crystal & system & theory & remark & result \\
\hline
amorphous indium-zinc oxide (1:1 In:Zn) & O atom (bonded to 3 In and 1 Zn; 3.53 Å from the defect) at an O vacancy (charge 0; the missing O was bonded to 4 In; nearest metals In at 1.7 Å, In at 2.2 Å, In at 2.3 Å, In at 2.6 Å and Zn at 3.1 Å) & r²SCAN & such values missed their lab check; a learned potential made the glass; includes a lasting rearrangement of the glass & ¹⁷O NMR quadrupolar coupling parameter C_Q -2.22 MHz; electric field gradient asymmetry parameter 0.09 \\
amorphous InGaZnO4 of low density (5.53 g/cm³) & O atom (bonded to 1 In and 2 Ga; 3.06 Å from the defect) at an O vacancy (charge +2; the missing O was bonded to 1 Ga and 2 Zn; nearest metals Zn at 2.3 Å, Ga at 2.3 Å, Ga at 3.0 Å, Zn at 3.2 Å and Ga at 3.8 Å) & r²SCAN & such values missed their lab check; a learned potential made the glass; includes a lasting rearrangement of the glass & ¹⁷O NMR quadrupolar coupling parameter C_Q 5.32 MHz; electric field gradient asymmetry parameter 0.38 \\
In2O3 with an amorphous structure & O atom (bonded to 4 In at 2.13 to 2.28 Å), quenched, defect-free, sample ID 1 & HSE06 on r2SCAN geometries & such values missed their lab check; a learned potential made the glass & ¹⁷O NMR quadrupolar coupling parameter C_Q -1.07 MHz \\
amorphous In-Ga-Zn-O (In:Ga:Zn = 4:2:3) & O atom (bonded to 2 In and 2 Zn; 3.10 Å from the defect) at interstitial H (charge -1; as H on metal; nearest metals In at 1.7 Å, In at 2.1 Å, Zn at 2.9 Å, Ga at 3.0 Å and In at 3.1 Å) & r²SCAN & such values missed their lab check; a learned potential made the glass; usually not the lowest form at this charge & ¹⁷O NMR quadrupolar coupling parameter C_Q 2.37 MHz; electric field gradient asymmetry parameter 0.63 \\
amorphous In-Ga-Zn-O (In:Ga:Zn = 2:2:1) & O atom (bonded to 1 In, 1 Ga and 1 Zn; 3.41 Å from the defect) at interstitial H (charge +1; as a hydroxyl; nearest metals Ga at 2.2 Å, Ga at 2.5 Å, Ga at 2.7 Å, In at 2.8 Å and Ga at 3.3 Å) & HSE06 on r2SCAN geometries & such values missed their lab check; a learned potential made the glass & ¹⁷O NMR quadrupolar coupling parameter C_Q 5.29 MHz \\
amorphous In-Ga-Zn oxide (In:Ga:Zn = 3:1:2) & O atom (bonded to 1 In, 2 Ga and 1 Zn at 1.87 to 2.63 Å), defect-free, quenched sample 4 & LAK on r2SCAN geometries & such values missed their lab check; a learned potential made the glass & ¹⁷O NMR quadrupolar coupling parameter C_Q 4.05 MHz \\
amorphous indium-gallium oxide (1:1 In:Ga) & O atom (bonded to 2 In and 1 Ga at 1.82 to 2.21 Å), quenched, defect-free, sample ID 2 & LAK on r2SCAN geometries & such values missed their lab check; a learned potential made the glass & ¹⁷O NMR quadrupolar coupling parameter C_Q 3.75 MHz \\
amorphous In-Ga-Zn-O (In:Ga:Zn = 2:1:2) & O atom (bonded to 4 In; 3.43 Å from the defect) at an O vacancy holding two H (charge 0; as two H on metals; the missing O was bonded to 2 In, 1 Ga and 1 Zn; nearest metals Zn at 1.9 Å, In at 2.2 Å, Ga at 2.3 Å, In at 2.6 Å and Zn at 3.1 Å) & HSE06 on r2SCAN geometries & such values missed their lab check; a learned potential made the glass; includes a lasting rearrangement of the glass & ¹⁷O NMR quadrupolar coupling parameter C_Q -0.94 MHz \\
amorphous In-Ga-Zn-O (In:Ga:Zn = 3:1:1) & O atom (bonded to 1 In and 2 Ga; 3.03 Å from the defect) at interstitial H (charge +1; as a hydroxyl; nearest metals In at 2.6 Å, In at 2.6 Å, In at 3.0 Å, Ga at 3.2 Å and In at 3.8 Å) & r²SCAN & such values missed their lab check; a learned potential made the glass & ¹⁷O NMR quadrupolar coupling parameter C_Q 4.87 MHz; electric field gradient asymmetry parameter 0.56 \\
amorphous indium-gallium oxide (2:1 In:Ga) & O atom (bonded to 2 In and 1 Ga; to 3 In and 1 Ga without the defect; 2.94 Å from the defect) at an O vacancy (charge +2; the missing O was bonded to 3 In and 1 Ga; nearest metals Ga at 2.1 Å, In at 2.4 Å, In at 2.6 Å, Ga at 3.2 Å and In at 3.3 Å) & r²SCAN & such values missed their lab check; a learned potential made the glass & ¹⁷O NMR quadrupolar coupling parameter C_Q 6.01 MHz; electric field gradient asymmetry parameter 0.28 \\
amorphous In-Zn oxide (In:Zn = 1:2) & O atom (bonded to 1 In and 3 Zn; 4.00 Å from the defect) at interstitial H (charge -1; as a hydroxyl; nearest metals Zn at 2.3 Å, Zn at 2.6 Å, Zn at 2.6 Å, Zn at 2.6 Å and Zn at 2.7 Å) & HSE06 on r2SCAN geometries & such values missed their lab check; a learned potential made the glass; it may ionize in a larger cell; metals trap two of the electrons, and in HSE06 such forms are almost never as stable as charge +1 & ¹⁷O NMR quadrupolar coupling parameter C_Q -1.57 MHz \\
Ga2O3 with an amorphous structure & O atom (bonded to 3 Ga at 1.84 to 2.04 Å), quenched, defect-free, sample ID 1 & LAK on r2SCAN geometries & such values missed their lab check; a learned potential made the glass & ¹⁷O NMR quadrupolar coupling parameter C_Q 5.79 MHz \\
amorphous In-Ga-Zn oxide (In:Ga:Zn = 1:2:1) & O atom (bonded to 2 In and 1 Ga; 2.96 Å from the defect) at an O vacancy holding one H (charge -1; as H on metal; the missing O was bonded to 1 In, 2 Ga and 1 Zn; nearest metals Ga at 1.8 Å, In at 2.0 Å, In at 2.2 Å, Zn at 2.5 Å and In at 3.2 Å) & HSE06 on r2SCAN geometries & such values missed their lab check; a learned potential made the glass; the structure isn't a minimum in HSE06; metals trap two of the electrons, and in HSE06 such forms are almost never as stable as charge +1 & ¹⁷O NMR quadrupolar coupling parameter C_Q 3.82 MHz \\
amorphous In-Ga-Zn-O (In:Ga:Zn = 5:1:6) & O atom (bonded to 1 Ga and 2 Zn; 3.26 Å from the defect) at interstitial H (charge -1; as H on metal; nearest metals Zn at 1.7 Å, Zn at 1.7 Å, Zn at 1.8 Å, In at 2.9 Å and Zn at 3.3 Å) & HSE06 on r2SCAN geometries & such values missed their lab check; a learned potential made the glass; usually not the lowest form at this charge; includes a lasting rearrangement of the glass; the sign means little, as η is near 1 & ¹⁷O NMR quadrupolar coupling parameter C_Q -2.91 MHz \\
amorphous In-Ga-Zn oxide (In:Ga:Zn = 1:3:6) & O atom (bonded to 1 Ga and 2 Zn at 1.85 to 1.94 Å) (the higher in coupling of 2 such), defect-free, quenched sample 3 & r2SCAN with semicore states & such values missed their lab check; a learned potential made the glass & ¹⁷O NMR quadrupolar coupling parameter C_Q 5.81 MHz \\
amorphous gallium-zinc oxide (5:1 Ga:Zn) & O atom (bonded to 3 Ga; to 2 Ga and 1 Zn without the defect; 3.00 Å from the defect) at interstitial H (charge -1; as H on metal; nearest metals Ga at 1.5 Å, Ga at 1.8 Å, Ga at 3.0 Å, Ga at 3.1 Å and Ga at 3.2 Å) & r²SCAN & such values missed their lab check; a learned potential made the glass; usually not the lowest form at this charge; the sign means little, as η is near 1 & ¹⁷O NMR quadrupolar coupling parameter C_Q 3.66 MHz; electric field gradient asymmetry parameter 0.98 \\
amorphous In-Ga-Zn-O (In:Ga:Zn = 3:2:1) & O atom (bonded to 2 In, 1 Ga and 1 Zn; 3.96 Å from the defect) at an O vacancy holding one H (charge +1; as H on metal; the missing O was bonded to 2 In and 1 Zn; nearest metals In at 1.9 Å, Zn at 2.3 Å, In at 2.6 Å, Ga at 2.9 Å and Ga at 3.3 Å) & HSE06 on r2SCAN geometries & such values missed their lab check; a learned potential made the glass; includes a lasting rearrangement of the glass & ¹⁷O NMR quadrupolar coupling parameter C_Q 1.15 MHz \\
amorphous In-Ga-Zn-O (In:Ga:Zn = 1:1:4) & O atom (bonded to 3 In and 1 Zn; 3.36 Å from the defect) at an O vacancy (charge 0; the missing O was bonded to 2 In and 2 Zn; nearest metals In at 1.8 Å, In at 2.2 Å, Zn at 2.4 Å, Zn at 3.0 Å and Zn at 3.4 Å) & LAK on r2SCAN geometries & such values missed their lab check; a learned potential made the glass; it may ionize in a larger cell & ¹⁷O NMR quadrupolar coupling parameter C_Q -2.42 MHz \\
amorphous gallium-zinc oxide (1:5 Ga:Zn) & O atom (bonded to 3 Zn; 3.25 Å from the defect) at an O vacancy holding two H (charge 0; as two H on metals; the missing O was bonded to 4 Zn; nearest metals Zn at 1.7 Å, Zn at 1.8 Å, Zn at 2.8 Å, Zn at 2.9 Å and Zn at 3.7 Å) & r²SCAN & such values missed their lab check; a learned potential made the glass & ¹⁷O NMR quadrupolar coupling parameter C_Q 4.61 MHz; electric field gradient asymmetry parameter 0.69 \\
amorphous In-Ga-Zn oxide (In:Ga:Zn = 10:1:1) & O atom (bonded to 3 In and 1 Zn at 2.11 to 2.18 Å), defect-free, quenched sample 1 & HSE06 on r2SCAN geometries & such values missed their lab check; a learned potential made the glass & ¹⁷O NMR quadrupolar coupling parameter C_Q 1.85 MHz \\
amorphous In-Ga-Zn oxide (In:Ga:Zn = 1:3:2) & O atom (bonded to 1 In and 2 Ga at 1.82 to 2.17 Å), defect-free, quenched sample 5 & r2SCAN with semicore states & such values missed their lab check; a learned potential made the glass & ¹⁷O NMR quadrupolar coupling parameter C_Q 4.41 MHz \\
amorphous gallium-zinc oxide (1:1 Ga:Zn) & O atom (bonded to 2 Ga and 1 Zn; 2.93 Å from the defect) at an O vacancy (charge 0; the missing O was bonded to 2 Ga and 2 Zn; nearest metals Ga at 1.4 Å, Ga at 1.6 Å, Zn at 2.3 Å, Zn at 2.8 Å and Zn at 2.9 Å) & LAK on r2SCAN geometries & such values missed their lab check; a learned potential made the glass & ¹⁷O NMR quadrupolar coupling parameter C_Q 5.36 MHz \\
amorphous In-Ga-Zn oxide (In:Ga:Zn = 2:3:1) & O atom (bonded to 3 In and 1 Zn; 3.36 Å from the defect) at an O vacancy (charge 0; the missing O was bonded to 1 In and 2 Ga; nearest metals In at 1.4 Å, Ga at 2.0 Å, Ga at 2.5 Å, Zn at 3.5 Å and Ga at 3.5 Å) & r²SCAN & such values missed their lab check; a learned potential made the glass & ¹⁷O NMR quadrupolar coupling parameter C_Q 1.03 MHz; electric field gradient asymmetry parameter 0.38 \\
amorphous indium-zinc oxide (5:1 In:Zn) & O atom (bonded to 4 In; 2.54 Å from the defect) at interstitial H (charge -1; as H on metal; nearest metals In at 2.0 Å, In at 2.0 Å, In at 2.7 Å, In at 3.1 Å and In at 3.2 Å) & r²SCAN & such values missed their lab check; a learned potential made the glass; usually not the lowest form at this charge; includes a lasting rearrangement of the glass; the sign means little, as η is near 1 & ¹⁷O NMR quadrupolar coupling parameter C_Q 2.31 MHz; electric field gradient asymmetry parameter 0.90 \\